Computed values

YTi₇Nb₈C₁₆ [P1̄, #2] was studied in PBEsol, where its formation energy equals -0.72 eV per atom.

Within r2SCAN, LiTi₄N₅ [C2/m, #12] is found to have a G of 189 GPa and an E of 454 GPa.

CaNi₃Al₂(112̄1) surface [P6/mmm, #191] (ISPIN = 1) was studied in r2SCAN+rVV10, where its specific surface energy equals 1.82 J/m2.

Within RPBE, β-PbO(100) surface is found to have an adsorption energy of atomic hydrogen at the GGA-RPBE level of 1.34 eV.

The (01-18) surface of Mg4Ag3Sn [R-3m] was studied in r2SCAN, where its specific surface energy equals 0.73 J/m2.

Within r2SCAN+rVV10, ZrSnSe₄ [P3̄m1, #164] is found to have a mass density of 5.60 g/cc, an energy above the convex hull of competing phases of 0 meV/atom and a cohesive energy of the solid of 4.38 eV per atom.

Within r2SCAN, Hf₃Nb₂B₆(081) surface [Cmmm, #65] is found to have a specific surface energy of 3.01 J/m2.

Within r2SCAN+rVV10, CuIn₂AsTe₂(001) surface [I4̄m2, #119] is found to have an E_vac − E_CBM (semilocal DFT) of 4.60 eV and a semilocal ionization energy of 4.73 eV.

Within r2SCAN+rVV10, TaTeCl₉ [C2/c, #15] is found to have a mass density of 3.39 g/cc, an energy above the convex hull of competing phases of -1 meV/atom and a cohesive energy of the solid of 3.33 eV per atom.

Within the study of a defect (r2SCAN+rVV10, against HSE06's band edges), an interstitial Cu atom (Cuᵢ) in MgCd₂Te₃ [Cc, #9] is found to have an E_f(defect) at EF = (EV + EC)/2 for the most favorable chemical potentials of 1.09 eV and a midgap interstitial formation energy E_form relative to the elemental phase of 1.09 eV.

RaInAlSe4 [P4/nbm] was studied in r2SCAN+rVV10, where its incompressibility equals 29 GPa.

Within r2SCAN, Cd₂Sn₂AsP₃ [C2, #5] is found to have a formation energy of -0.18 eV per atom.